Computed values

RbCs2K2F5 (space group C2/m) | r2SCAN+rVV10 | RbK4F5–RbCs4F5 mixing energy (C2/m endmembers as reference): 16.27 meV atom⁻¹